Calculations on tetragonal Rb2HgO2 (I4/mmm) with vdW-DF-C09 yield a theoretical largest Eg near the Fermi energy of 2.079 eV and a theoretical gap between the highest occupied and lowest unoccupied levels of 2.079 eV.

Calculations on monoclinic PtAgO2(110) (C2/m) (8.8 Å film) with r2SCAN yield an electron affinity (EA) of 5.67 eV.

Calculations on rhombohedral ZnSnF6(10-10) (R-3) (7.6 Å film) with BEEF-vdW yield an ionisation energy of 8.87 eV.

Calculations on monoclinic SnGeSe2S (P21) with r²SCAN+rVV10 yield a formation energy from the elements of -0.41 eV/atom.

Calculations on tetragonal ScV2Ga4(101) (I4/mmm) (4.0 Å film) with PBEsol yield a surface energy σ of 1.64 J/m².

Calculations on Bi3Sb3S4Te5 (P1) with rVV10 yield an atomic volume of 31.1 Å3/atom.

Calculations on Ta5CdSe12 (P31m) (far pair) with rVV10 (remark: doubtful: the cells may differ in a second way, such as a distortion that only some of them made, so their differences needn't come from the stated change) yield an energy change ΔE on forming the pair from isolated defects of -0.380 eV.

With HSE06, we obtain for InAuNiSn (C2/m) a DOS within ~0.2 eV of EF of 0.376 states/eV per atom.

Calculations on monoclinic Cu2ZrSTe2 (C2/m) with MACE-MPA-0 (machine-learned potential) yield a bulk modulus B of 37 GPa.

With HSE06, we obtain for neutral niobium on the vanadium site (Nb_V) in rhombohedral V2NbTa2C5 (R-3m) (40-atom cell, from the pure elements) (remark: doubtful: it includes the strain energy of another functional's geometry) a formation energy of -0.43 eV.

With PBEsol, we obtain for the neutral aluminum vacancy (VAl) (site 1 of 3) in trigonal In3Al3N2As4 (P3m1) (36-atom cell, from the pure elements) a formation energy of 2.98 eV.

With HSE06, we obtain for orthorhombic Hf4Bi3Sb5 (Fmm2) (remark: doubtful) a DOS within ~0.4 eV of EF of 0.299 states/eV per atom.

Calculations on ScZnIn2 (Cmcm) with r2SCAN yield a DOS within ~0.2 eV of EF of 0.332 states/eV per atom.

Calculations on a 2D sheet of orthorhombic ScSCl (Pmmn) (1 layer) with TPSS yield a theoretical Eg^dir of 2.263 eV.

With HSE06, we obtain for the (100) surface of Ga2Al3Sb5 (I-4m2) (4.3 Å film) an electron affinity (EA) of 3.60 eV.

With PBEsol, we obtain for Lu substituting for Pt in L10 CoPt (P4/mmm) (1 in 16) a DOS within ~0.4 eV of EF of 1.180 states/eV per atom, an electron spin polarization in an energy window around EF of -56.92 %, a net spin magnetization integrated over the cell of 33.69 μ_B and a largest local spin magnetic moment μ_spin of 1.843 μ_B.

Calculations on Ti5Rh4Pd (P4/mmm) with HISS yield a DOS within ~0.2 eV of EF of 0.578 states/eV per atom.

With rVV10, we obtain for trigonal In5GaTeSe5 (P3m1) a theoretical gap between the highest occupied and lowest unoccupied levels of 0.071 eV.

With HSEsol, we obtain for rhombohedral MgLaPd4In2(11-20) (R-3m) (11.3 Å film) a theoretical band-gap energy of 0.00 eV.

With r2SCAN, we obtain for monoclinic Al3PAs2 (C2) a formation energy from the elements of -0.67 eV/atom.

Calculations on an aluminum-on-silicon substitution (AlSi) (site 1 of 6) in triclinic ordered Si1.5Ge0.5C (P1) (1 in 12) with vdW-DF2 (remark: doubtful: it includes the strain energy of another functional's geometry) yield a ΔE_sub of -0.95 eV.

Calculations on Mg3HfTi2Pd6 (Cmmm) with PBEsol yield an atomic volume of 16.1 Å3/atom.

Calculations on the (110) surface of SnS2 (I-42d) (6.1 Å film) with PBEsol yield a surface energy σ of 0.29 J/m².

With r2SCAN, we obtain for orthorhombic SrZrO3 (Pnma) a conduction-band effective mass of 0.69 mₑ.

Calculations on trigonal CeTi2O6(11-20) (P-31m) (10.1 Å film) with HSE06 yield an ionisation energy of 8.12 eV.

Calculations on a 2D sheet of 1T-TaS2 (5 layers) with r²SCAN+D3(BJ) yield an average nearest-neighbour interatomic distance of 2.465 Å, a thickness d from the bottommost to the topmost atom of 26.75 Å and an avg. interlayer spacing of 5.929 Å.

Calculations on La2Pd6Al (R-3m) with PBEsol yield a formation energy from the elements of -0.84 eV/atom.

With PBEsol, we obtain for a gallium-on-zinc substitution (GaZn) (site 2 of 4) in orthorhombic ordered ZnS0.75Se0.25 (Pmc21) (1 in 16) (remark: doubtful: the moment doesn't fit the electron count, so bands are partly filled on this k-mesh) a net spin magnetization integrated over the cell of 0.630 μ_B and a largest local spin magnetic moment μ_spin of 0.156 μ_B.

Calculations on monoclinic AuBS2 (P21) with mBJ yield a conduction-band effective mass of 0.68 mₑ.

With r2SCAN, we obtain for rhombohedral BaPdInGa(11-20) (R3m) (6.7 Å film) (remark: doubtful) a DOS within ~0.2 eV of EF of 0.687 states/eV per atom.

With PET-MAD-S 1.6 (machine-learned potential), we obtain for rhombohedral MgPb3S2Se2 (R3m) a wavenumber of the lowest-lying optical phonon at the Brillouin zone centre (negative if imaginary) of 36.72 cm⁻¹.

Calculations on Ca4NiO6 (R-3c) with HISS (remark: doubtful) yield a theoretical largest Eg near the Fermi energy of 3.578 eV.